Calculated properties

Crystal  System  Method  Remark  ΔV_vac relative to the unmodified surface, referenced to the bulk-like potential in the slab interior [eV]
1.5 HF/nm² adsorbed on fluorinated α-Al2O3(0001) with an initial bridging-F coverage of 15.3 nm⁻²  1.37 nm² supercell  HSE06//r²SCAN+rVV10  a rebuilt layer, which a real surface needn't reach  -0.72